{"formula": "V_N near the interfaces of Si3N4 on polar-terminated GaN", "case": "Si3N4/GaN interface #1 (Ga-polar, (0001)), 1.5 Å on the amorphous Si3N4 side", "xc": "HSE06", "remark": "one site in one model; shallow levels aren't counted; the defect moves or rebonds away from this site", "equilibrium charge state with EF = E_VBM of GaN [e]": 1, "stable charge state at the CBM of GaN [e]": -1}
{"formula": "a Ga vacancy near the interface of pseudomorphic Al0.5Ga0.5N on GaN(0001)", "case": "3.6 Å into the GaN from interface 1, the Ga face, (0001), of GaN against Al0.5Ga0.5N, at a site bonded to 4 N", "xc": "HISS", "remark": "one site in one model; shallow levels aren't counted; the defect moves or rebonds away from this site; includes a wider rearrangement of the stack; a broken-symmetry spin state", "equilibrium charge state with EF = E_VBM of GaN [e]": 4, "stable charge state at the CBM of GaN [e]": -3}